First-principles data

When holes in InGaAs2 [I-42d] is calculated with HSE06 with spin–orbit coupling, the thermopower at 600 K for a doping level of 1e+18 cm⁻³ is 544 μV/K, the thermopower at 600 K for a doping level of 1e+19 cm⁻³ is 349 μV/K, the thermopower at 600 K for a doping level of 1e+20 cm⁻³ is 175 μV/K and the thermopower at 600 K for a doping level of 1e+21 cm⁻³ is 73 μV/K.
When monoclinic PdP₂S₆ [No. 5] is calculated with r²SCAN+rVV10 and r²SCAN, the stiffness coefficient c46 is -0.8 GPa.